Computed values

Al8Ru5CoPt2 (I4/mmm), biaxially strained by -2% in the (100) plane / vdW-DF2 / density of states within about 0.4 eV of the Fermi level: 0.470 states/eV per atom
WCl3Br (C2/m), at 2 GPa / vdW-DF-C09 / volume: 21.6 Å³ per atom
C6H10Se6 (C2), at 6 GPa / r2SCAN+D3(BJ) / computed smallest direct gap: 1.044 eV
MoNb (Pm-3m), uniaxial [110] strain of -2% / PBEsol (remark: without LO-TO splitting) / highest zone-center phonon: 264 cm⁻¹
chalcopyrite ZnSnP2 (I-42d), +3% biaxial strain in the (110) plane / PBEsol+D3 / energy relative to the unstrained cell: 19.34 meV/atom / mean in-plane stress, positive in tension: 4.510 GPa
C4H10N4O2 (P-1), under 2 GPa pressure / HSE06+BSE (remark: doubtful: the cell may not be fully relaxed) / binding energy of the lowest direct exciton: 1.660 eV / energy of the lowest bright exciton: 5.313 eV
SbTeBr (P3m1) / HSE06+D3 / computed smallest direct gap: 1.342 eV / median energy of the optical transitions: 3.987 eV
Ti5ZrN8 (Cmmm) / PBEsol+DMFT / largest lasting moment of a d shell in the paramagnet: 0.016 μB / largest instantaneous moment of a d shell: 1.334 μB / mass enhancement of the quasiparticles: 1.050
CuAsSe4 (C2/c) / AM05 (remark: doubtful: it includes the strain energy of another functional's geometry) / energy relative to the C2/m structure: 62.36 meV/atom
Ti3Sr4O10 (I4/mmm) / r²SCAN / hole mass (harmonic mean over directions): 1.456 m_e
Sn3Y (Pm-3m), in the USn3 lattice / HSE12s / density of states within about 0.2 eV of the Fermi level: 0.423 states/eV per atom / mean Fermi velocity: 7.909 10⁵ m/s
Al5RuTi4 (P4/mmm) / PET-OMat-S (machine-learned potential) / bulk modulus: 116 GPa
Sn2S3Se (C2/m) / TPSS (remark: doubtful: it includes the strain energy of another functional's geometry) / energy relative to the Cm order: -2.356 meV/atom
Mo2AlN (P63/mmc), on the lattice of Mo2CrN / AM05 / density of states within about 0.2 eV of the Fermi level: 0.894 states/eV per atom
Sn2Hg3Se2Te3 (C2/m) / PET-OMAD-S (machine-learned potential) (remark: without LO-TO splitting) / highest zone-center phonon: 126 cm⁻¹
InYSr2Te4 (P2/m) / HSE06 / computed smallest direct gap: 0.974 eV